Formula & Symmetry & Theory & Computed min. direct gap [eV] \\
\hline
Li2CuBr3 & P-3m1 & r²SCAN+D3(BJ) & 2.697 \\